Computed values

When the (100) surface plane of VIr5 [Cmmm, #65] (7.6 Å slab) is calculated with vdW-DF-C09, the density of states within about 0.2 eV of the Fermi level is 1.120 states/eV per atom.